DFT results

Crystal & Symmetry & Theory & Calculated energy gap between occupied and unoccupied states [eV] \\
\hline
monoclinic ZnSnAsSb & Cc & r2SCAN+rVV10 & 0.177 \\